DFT results

With r2SCAN, we obtain for V$_2$PdS$_4$ (P$\bar{1}$) a ρ$_{calc}$ of 4.61 g cm⁻³ and a cohesive energy of 4.57 eV atom⁻¹.